HSE06, with the vacuum from r2SCAN+rVV10 predicts that the (0001) surface plane of Cd2SrBr6 in P-31m, No. 162 (against: CdTe) has an ionization energy I from DFT-HSE06 of 8.07 eV and a depth of the HSE06 conduction band minimum below the vacuum level of 3.86 eV.
r2SCAN+rVV10 gives LiPO3 in P31 a net magnetic moment μ of 0.0 Bohr magnetons per atom.
VASP (PBEsol, Makov-Payne) predicts that Y2O3 with a vacant four-coordinated site next to tantalum and magnesium under Δμ(O) = −4 eV conditions has a thermal ionization energy of the first trapped electron of 1.96 eV, an E_rel (first electron) of 1.05 eV, a correlation energy (U) of 0.495 eV and an EB of 0.750 eV.
DFT (r2SCAN) gives Ga2Ni2Ge in P-3m1, No. 164 a volume per atom of 14 Å^3/atom.
DFT (r2SCAN) predicts that Al3Ir3Ba in P4/nmm, No. 129 (no spin) has a volume per atom of 19 Å^3/atom.
DFT (r2SCAN) predicts that the (11-20) surface of Mo6SbS8 in R-3 has a WF of 5.3 eV.
BEEF-vdW gives YAlO3 in R-3c a net magnetic moment μ of 0.0 Bohr magnetons per atom.
r2SCAN+rVV10 gives TaNaTe2 in P63/mmc, No. 194 a lowest energy change on exchanging the positions of two dissimilar atoms of 4.73 eV.